DFT results

- W (Pm-3n), Si migration by the vacancy mechanism, on W's site, paired with a vacancy of W: optB86b-vdW on r²SCAN geometries (remark: not checked against measurements) in-plane migration barrier, (001) plane 2.50 eV, upper bound on the 3D migration barrier 2.64 eV, peak energy of the highest impurity–vacancy exchange step, measured from the most strongly bound impurity–vacancy pair 1.38 eV, solute–vacancy binding energy (positive = attractive) 0.26 eV
- C1 W2 (P-31m), lithium diffusion by exchange with a vacancy, substituting for W, as a complex with a vacant W site: PBEsol on r²SCAN geometries (remark: not checked against measurements; activation energies built on it missed their lab check) activation energy for migration in the [001] direction 3.18 eV, upper bound on the 3D migration barrier 3.28 eV, peak energy of the highest impurity–vacancy exchange step, measured from the most strongly bound impurity–vacancy pair 1.27 eV
- wurtzite BeO, hafnium interstitial migration, path: the lowest for long-range travel within one plane, charge +4: HSE06 hybrid DFT (remark: not checked against measurements) migration energy ΔE_m 2.11 eV
- MoN (Pnma), Fe migration by the interstitial mechanism, axes b < c < a: PBEsol on r²SCAN geometries (remark: not checked against measurements; the perfect host can distort, which makes this less sure) activation energy for migration in the [010] direction 4.17 eV, upper bound on the 3D migration barrier 4.71 eV, solution energy at the highest saddle point, relative to bulk Fe 7.26 eV
- diffusion of the N vacancy along the Σ17 (410)[001] symmetric tilt grain boundary in rock-salt TiN: DFT (PBEsol) (remark: not checked against measurements) migration barrier E_m, [001] direction 1.83 eV, migration barrier E_m, [1-40] direction 2.67 eV, minimum migration barrier over directions, relative to the bulk value -1.88 eV, migration barrier in the easiest direction minus the bulk's, plus the segregation energy -1.75 eV
- RhSi (Pnma), Pd migration by the interstitial mechanism, axes b < a < c: optB86b-vdW on r²SCAN geometries (remark: not checked against measurements) activation energy for migration in the [010] direction 0.71 eV, activation energy for migration in three dimensions 1.85 eV, solution energy at the highest saddle point, relative to bulk Pd 3.34 eV, E_int − E_min, with E_int for the true interstitial and E_min for the lowest-energy form, on a host site 0.21 eV, direct interstitial hopping barrier (no intermediate substitutional configuration) 1.49 eV
- Al3 Ru2 (I4/mmm), bismuth diffusion by exchange with a vacancy, substituting for Al, as a complex with a vacant Al site: PBEsol on r²SCAN geometries (remark: not checked against measurements; an upper bound; activation energies built on it missed their lab check) in-plane migration barrier, (001) plane 1.78 eV, upper bound on the 3D migration barrier 4.05 eV, peak energy of the highest impurity–vacancy exchange step, measured from the most strongly bound impurity–vacancy pair 0.96 eV
- zinc blende ZnTe, oxygen interstitial migration, path: the lowest for long-range travel, charge -2: HSE06 hybrid DFT (remark: not checked against measurements) migration energy ΔE_m 1.89 eV, migration volume (positive if pressure raises the barrier) -13.6 Å3, dE_m/dε for in-plane biaxial strain, (001) plane (ε > 0 in tension, min. over orientations) 25 meV/%, strain derivative of the migration barrier for biaxial strain in the (001) plane (tensile positive), maximum over orientations 62 meV/%, min. dE_m/dε over orientations (uniaxial stress ∥ [110], tensile ε > 0) -43 meV/%, maximum strain derivative of the migration barrier over orientations, uniaxial stress along [110] (tensile strain positive) 68 meV/%
- rutile GeO2 (P4_2/mnm), titanium interstitial migration, path: the lowest for long-range travel along one line, charge +2: HSE06 hybrid DFT (remark: not checked against measurements) migration energy ΔE_m 1.90 eV, migration volume (positive if pressure raises the barrier) -5.5 Å3, strain derivative of the migration barrier for biaxial strain in the (001) plane (tensile positive) 3 meV/%, min. dE_m/dε over orientations (uniaxial stress ∥ [100], tensile ε > 0) -75 meV/%, maximum strain derivative of the migration barrier over orientations, uniaxial stress along [100] (tensile strain positive) 77 meV/%
- MoP (P-6m2), Y migration by the vacancy mechanism, on Mo's site, paired with a vacancy of Mo: optB86b-vdW on r²SCAN geometries (remark: not checked against measurements; a structure wasn't relaxed in its final electronic state; activation energies built on it missed their lab check) in-plane migration barrier, (001) plane 3.96 eV, upper bound on the 3D migration barrier 5.46 eV, peak energy of the highest impurity–vacancy exchange step, measured from the most strongly bound impurity–vacancy pair 1.99 eV
- diffusion of the interstitial H along the coherent interface of C54 TiSi2(001) with O-terminated α-quartz SiO2(0001), matched at 1:1 surface cells, rotated by 0.1°, SiO2 strained by -2.9% and -3.4%, with a the shortest axis and c the longest: DFT (PBEsol) (remark: the same calculation in r2SCAN missed its lab check; an idealized interface) migration barrier E_m, [110] direction 0.61 eV, activation energy for in-plane migration normal to [110] 0.61 eV, minimum migration barrier over directions, relative to the bulk value 0.17 eV, migration barrier in the easiest direction minus the bulk's, plus the segregation energy -0.22 eV
- Al1 Ru1 (Pm-3m), scandium diffusion by exchange with a vacancy, substituting for Al, as a complex with a vacant Al site: r2SCAN meta-GGA (remark: not checked against measurements; a structure wasn't relaxed in its final electronic state; an upper bound; activation energies built on it missed their lab check) activation energy for migration in three dimensions 3.52 eV, peak energy of the highest impurity–vacancy exchange step, measured from the most strongly bound impurity–vacancy pair 3.14 eV
- fcc Pt, diffusion of platinum-site zinc via platinum vacancies, path: the lowest for long-range travel: RPBE migration energy ΔE_m 1.16 eV
- diffusion of the pair of substitutional B and a vacancy on Si sites along the (011) twin boundary in C54 TiSi2, with a the shortest axis and c the longest: DFT (PBEsol) (remark: not checked against measurements) migration barrier E_m, [100] direction 1.23 eV, migration barrier E_m, [01-1] direction 0.88 eV, minimum migration barrier over directions, relative to the bulk value -0.08 eV, migration barrier in the easiest direction minus the bulk's, plus the segregation energy -0.65 eV
- C1 Zr1 (Fm-3m), manganese diffusion by exchange with a vacancy, substituting for C, as a complex with a vacant C site: RPBE on r²SCAN geometries (remark: not checked against measurements; a lower path may be missing; activation energies built on it missed their lab check) activation energy for migration in three dimensions 1.99 eV, peak energy of the highest impurity–vacancy exchange step, measured from the most strongly bound impurity–vacancy pair 1.99 eV
- Al1 C1 V2 (P6_3/mmc), nickel interstitial migration: PBEsol on r²SCAN geometries (remark: not checked against measurements) in-plane migration barrier, (001) plane 0.72 eV, upper bound on the 3D migration barrier 6.18 eV, solution energy at the highest saddle point, relative to bulk Ni 2.16 eV
- Al1 Rh1 (Pm-3m), vacancy-mediated aluminum self-diffusion, diffusion of a constituent element: optB86b-vdW on r²SCAN geometries (remark: not checked against measurements; activation energies built on it missed their lab check) activation energy for migration in three dimensions 1.96 eV
- IrAl (Pm-3m), Na migration by the vacancy mechanism, on Ir's site, paired with a vacancy of Ir: PBEsol on r²SCAN geometries (remark: not checked against measurements; an upper bound; activation energies built on it missed their lab check) activation energy for migration in three dimensions 4.88 eV, peak energy of the highest impurity–vacancy exchange step, measured from the most strongly bound impurity–vacancy pair 1.86 eV
- Si3 Ti5 (P6_3/mcm), rhodium interstitial migration: optB86b-vdW on r²SCAN geometries (remark: not checked against measurements; a structure wasn't relaxed in its final electronic state) activation energy for migration in the [001] direction 0.57 eV, activation energy for migration in three dimensions 2.70 eV, solution energy at the highest saddle point, relative to bulk Rh 0.81 eV
- C1 Hf1 (Fm-3m), silver diffusion by exchange with a vacancy, substituting for Hf, as a complex with a vacant Hf site: optB86b-vdW on r²SCAN geometries (remark: not checked against measurements; an upper bound; a lower path may be missing; activation energies built on it missed their lab check) activation energy for migration in three dimensions 6.39 eV, peak energy of the highest impurity–vacancy exchange step, measured from the most strongly bound impurity–vacancy pair 3.15 eV
- Nb (Im-3m), calcium diffusion by exchange with a vacancy, substituting for Nb, as a complex with a vacant Nb site: optB86b-vdW on r²SCAN geometries (remark: not checked against measurements) activation energy for migration in three dimensions 0.93 eV, peak energy of the highest impurity–vacancy exchange step, measured from the most strongly bound impurity–vacancy pair 0.04 eV, solute–vacancy binding energy (positive = attractive) 0.97 eV
- Zr (P63/mmc), Nb migration by the vacancy mechanism, on Zr's site, paired with a vacancy of Zr: PBEsol on r²SCAN geometries (remark: not checked against measurements) in-plane migration barrier, (001) plane 0.60 eV, upper bound on the 3D migration barrier 0.76 eV, peak energy of the highest impurity–vacancy exchange step, measured from the most strongly bound impurity–vacancy pair 0.60 eV, solute–vacancy binding energy (positive = attractive) 0.07 eV
- BN (F-43m), Al migration by the interstitial mechanism, path: the lowest for long-range travel, charge +3: r2SCAN meta-GGA (remark: not checked against measurements) migration energy ΔE_m 2.63 eV, migration volume (positive if pressure raises the barrier) 1.4 Å3, strain derivative of the migration barrier for biaxial strain in the (001) plane (tensile positive) -56 meV/%, min. dE_m/dε over orientations (uniaxial stress ∥ [110], tensile ε > 0) -148 meV/%, maximum strain derivative of the migration barrier over orientations, uniaxial stress along [110] (tensile strain positive) 92 meV/%
- Ta2AlC (P63/mmc), Pd migration by the vacancy mechanism, on Al's site, paired with a vacancy of Al: r2SCAN meta-GGA (remark: not checked against measurements; activation energies built on it missed their lab check) in-plane migration barrier, (001) plane 0.69 eV, peak energy of the highest impurity–vacancy exchange step, measured from the most strongly bound impurity–vacancy pair 0.69 eV
- NbAl3 (I4/mmm), Sb migration by the vacancy mechanism, on Al's site, paired with a vacancy of Al: r2SCAN meta-GGA (remark: not checked against measurements; activation energies built on it missed their lab check) in-plane migration barrier, (001) plane 1.24 eV, upper bound on the 3D migration barrier 2.13 eV, peak energy of the highest impurity–vacancy exchange step, measured from the most strongly bound impurity–vacancy pair 1.22 eV
- Mo3 Si1 (Pm-3n), gallium interstitial migration: PBEsol on r²SCAN geometries (remark: not checked against measurements) activation energy for migration in three dimensions 1.19 eV, solution energy at the highest saddle point, relative to bulk Ga 7.31 eV
- cubic Sc2O3 (Ia-3), Hf migration by the vacancy mechanism, path: the lowest for long-range travel, on Sc's site, paired with a vacancy of Sc, charge -2: r2SCAN meta-GGA (remark: not checked against measurements) migration energy ΔE_m 3.18 eV, migration volume (positive if pressure raises the barrier) -3.3 Å3, dE_m/dε for in-plane biaxial strain, (001) plane (ε > 0 in tension, min. over orientations) -114 meV/%, strain derivative of the migration barrier for biaxial strain in the (001) plane (tensile positive), maximum over orientations 167 meV/%, min. dE_m/dε over orientations (uniaxial stress ∥ [110], tensile ε > 0) -95 meV/%, maximum strain derivative of the migration barrier over orientations, uniaxial stress along [110] (tensile strain positive) 133 meV/%
- CaF2 (Fm-3m), Ga migration by the vacancy mechanism, path: the lowest for long-range travel, on Ca's site, paired with a vacancy of Ca, charge -1: r2SCAN meta-GGA (remark: not checked against measurements) migration energy ΔE_m 1.74 eV
- diffusion of the pair of substitutional Cl and a vacancy on Si sites in bulk NiSi2: r2SCAN meta-GGA (remark: this method missed its lab check) activation barrier for migration 1.80 eV
- rock salt MgO, manganese interstitial migration, path: the lowest for long-range travel, charge +2: r2SCAN meta-GGA (remark: not checked against measurements) migration energy ΔE_m 0.67 eV
- C1 N1 Ti2 (I4_1/amd), beryllium diffusion by exchange with a vacancy, ordered compound, not a random alloy, X_Ti–V_Ti pair (X = migrating atom): RPBE on r²SCAN geometries (remark: not checked against measurements; activation energies built on it missed their lab check) activation energy for migration in three dimensions 3.19 eV, peak energy of the highest impurity–vacancy exchange step, measured from the most strongly bound impurity–vacancy pair 3.19 eV
- C1 Mo2 (Pbcn), zinc diffusion by exchange with a vacancy, on the Mo site, paired with a V_Mo, axes a < c < b: r2SCAN meta-GGA (remark: not checked against measurements; activation energies built on it missed their lab check) activation energy for migration in the [001] direction 2.70 eV, upper bound on the 3D migration barrier 2.76 eV, peak energy of the highest impurity–vacancy exchange step, measured from the most strongly bound impurity–vacancy pair 2.63 eV